Simulation summary

r2SCAN meta-GGA predicts that Mg5AgAu6 (space group Immm) has an average Bader charge of Mg of 1.62 e, an average Bader charge of Ag of 0.04 e and an average Bader charge of Au of -1.36 e.

r2SCAN meta-GGA predicts that Mg4Rh2PdAg (space group R-3m) has an EFG V_zz (Rh) of 0.11 ×10²¹ V/m², a Rh-site field-gradient asymmetry parameter of 0.00, an EFG V_zz (Pd) of -0.26 ×10²¹ V/m², a Pd-site field-gradient asymmetry parameter of 0.00, a size of the Pd NMR quadrupolar coupling C_Q of 4.10 MHz and a highest pure quadrupole resonance frequency of palladium of 1.23 MHz.

r2SCAN+rVV10 predicts that La4SiTe2S (space group P2/m) has a modulus of rigidity of 35.9 GPa, an E-modulus of 90.9 GPa, a Poisson's ratio of 0.27, a density of 5.88 g/cm^3, a bulk modulus B of 64.6 GPa and an A^U of 1.8.

r2SCAN meta-GGA predicts that Mg6In12Ga (space group R-3) has a Drude plasma energy ħΩ_p of 5.92 eV, a Fermi velocity v_F (rms) of 8.90 ×10⁵ m/s, a product of resistivity and mean free path of 13.3 ×10⁻¹⁶ Ω m², a plasma frequency along the direction where it is lowest of 5.91 eV, a maximum plasma frequency of 5.94 eV and a resistivity–mean free path product along the best axis of 13.2 ×10⁻¹⁶ Ω m².

r2SCAN meta-GGA predicts that Tl3Cu4USe6 (space group P21/c) has an average Bader charge of Tl of 0.57 e, an average Bader charge of Cu of 0.36 e, an average Bader charge of U of 1.94 e and an average Bader charge of Se of -0.85 e.

r2SCAN+rVV10 predicts that C5H10Ag2N4S2 (space group P2/c) has a band gap pressure coefficient of 126 meV/GPa, a calculated hydrostatic deformation potential of the gap (dE_g/dlnV) of -1.93 eV, a calculated derivative of the smallest direct gap with respect to ln V of -0.24 eV and a bulk modulus B of 15.3 GPa.

r2SCAN meta-GGA predicts that Zr5CoSn3 (space group P63/mcm) has a formation enthalpy of -0.6 eV per atom.

r2SCAN meta-GGA gives La2RuCu (space group Fm-3m) a number of electrons in occupied 5d states per La atom of 2.3, a mean energy of the filled lanthanum 5d states measured from the Fermi level of -2.17 eV, a number of electrons in occupied 4f states per La atom of 0.2, a mean energy of the filled lanthanum 4f states measured from the Fermi level of -1.59 eV, a number of electrons in occupied 4d states per Ru atom of 7.4 and a mean energy of the filled ruthenium 4d states measured from the Fermi level of -1.61 eV.

r2SCAN meta-GGA gives HfCo4Pd (space group F-43m) an average Bader charge of Hf of 1.67 e, an average Bader charge of Co of -0.25 e and an average Bader charge of Pd of -0.68 e.

r2SCAN meta-GGA predicts that MgAu4Al2 (space group P63/mmc) has an EFG V_zz (Mg) of 2.69 ×10²¹ V/m², a Mg-site field-gradient asymmetry parameter of 0.00, a size of the Mg NMR quadrupolar coupling C_Q of 12.9 MHz, a highest pure quadrupole resonance frequency of magnesium of 3.88 MHz, an EFG V_zz (Al) of -1.86 ×10²¹ V/m² and an Al-site field-gradient asymmetry parameter of 0.00.

r2SCAN+U predicts that Na3Mg2WO6 (space group C2/m) has an electron effective mass along the a axis of 2.0 m₀, an electron mass parallel to the b-axis of 8.7 m₀ and an effective mass of electrons along the ab-plane normal of 39 m₀.

r2SCAN meta-GGA predicts that La6RhGe2S14 (space group P1) has a band gap pressure coefficient of -27.4 meV/GPa, a calculated hydrostatic deformation potential of the gap (dE_g/dlnV) of 1.72 eV, a calculated derivative of the smallest direct gap with respect to ln V of 1.15 eV, a d ln M/d ln V of 0.06 and a bulk modulus B of 62.7 GPa.